Simulation summary

Formula; Space group; Functional; Remark; Result
monoclinic manganese iron phosphide (Mn₃FeP₄); Pm; r2SCAN; -; Fermi-level density of states 0.36 per eV per atom
rhombohedral Sc-Rh-Ga compound Sc₃Rh₄Ga; R-3m; r2SCAN; metallic, and in good metals electrons carry most of the heat; "Pugh ratio (K/G) 2.34; vl 5.60 km/s; speed of sound (transverse waves) 2.92 km/s; average speed of sound 3.27 km/s; θD 389 K; κph,min 1.0 W m-1 K-1"
monoclinic MnSb2S4; C2/m; r²SCAN+rVV10; -; maximum sphere-projected spin moment 4.31 Bohr magnetons
tetragonal Sc-Ni-Cu compound Sc₂Ni₂Cu; P4/mbm; r2SCAN; -; "shortest Ni–Ni distance 2.43 Å; nearest-neighbour bond length d(Sc–Ni) 2.54 Å; nearest-neighbour bond length d(Ni–Cu) 2.63 Å"
La2Ni3PdSn4; P-4m2; r2SCAN; -; "ħω_p 4.28 eV; rms Fermi velocity ⟨v_F²⟩^(1/2) 4.95 ×10⁵ m/s; interconnect figure of merit ρλ 13.8 ×10⁻¹⁶ Ω m²; smallest principal plasma frequency 3.69 eV; maximum plasma frequency 4.54 eV; ρ0λ along the best axis 12.2 ×10⁻¹⁶ Ω m²"
orthorhombic strontium palladium tin antimonide (SrPdSnSb); Cmcm; r²SCAN+rVV10; -; crystal density 6.92 g cm⁻³
Y5Ag2Sb; I4/mcm; r2SCAN; -; "reflectance (λ = 450 nm) 36 %; reflectance (λ = 550 nm) 47 %; reflectance (λ = 633 nm) 53 %; reflectance (λ = 650 nm) 54 %"
orthorhombic potassium strontium cadmium antimonide (K₂SrCdSb₂); Pmc2₁; r²SCAN+rVV10; -; "energy above the ground-state hull 0.0 meV atom⁻¹; E_coh 2.57 eV per atom; crystal density 4.36 g cm⁻³; formation energy with SOC -0.785 eV per atom"
monoclinic sodium lithium zinc bromide (NaLiZn₂Br₆); C2/c; r²SCAN+rVV10; -; "hole eff. mass (4° from [10−1]) 0.70 m0; hole effective mass at 21 degrees from the direction perpendicular to the ab plane 3.5 m0"
triclinic C₁₆H₁₆Ag₂F₆N₂O₆S₄; P-1; r²SCAN+rVV10 shifted to the HSE06 gap; -; "refractive index at 589 nm in a direction 55° from the b axis 1.61; refractive index at 589 nm in a direction 36° from the b axis 1.81; RI at 589 nm (29° from the c axis) 1.86"
triclinic C₁₂H₁₂BN₈O₄PbRe; P-1; HSE06; -; "calculated smallest direct gap 4.28 eV; calculated band-gap energy (incl. SOC) 4.23 eV; calculated smallest same-k valence-to-conduction gap with SOC 4.23 eV"
LaYTe6; Amm2; r²SCAN+rVV10; -; formation enthalpy -1.16 eV per atom
orthorhombic La-Cu-Ga compound La₂CuGa₃; Pmm2; r2SCAN; -; Fermi-level density of states 0.81 per eV per atom
Fe2IrPt5; Pbam; r2SCAN; -; Fermi-level density of states 0.64 per eV per atom
AgMn3Sn2S8; R3m; r2SCAN; metallic, and in good metals electrons carry most of the heat; "Pugh ratio (K/G) 3.92; vl 4.62 km/s; speed of sound (transverse waves) 2.02 km/s; average speed of sound 2.28 km/s; θD 245 K; κph,min 0.63 W m-1 K-1"
SrMgZn2Ga; Imm2; r2SCAN; -; "unsigned quadrupole coupling constant (QCC) of Mg 2.60 MHz; highest ν_NQR(Mg) 0.769 MHz; electric field gradient Vzz at Ga -2.03 ×10²¹ V/m²; asymmetry parameter of the electric field gradient at Ga 0.83; unsigned quadrupole coupling constant (QCC) of Ga 8.40 MHz; highest ν_NQR(Ga) 4.66 MHz"